r²SCAN predicts that cubic chromous sulfide (Fm-3m, #225) has a magnetic moment per atom of 0.00 Bohr magnetons per atom.

r2SCAN+U predicts that triclinic Ti2Si2O7 (P-1, #2) has a magnetic moment per atom of 0.00 Bohr magnetons per atom.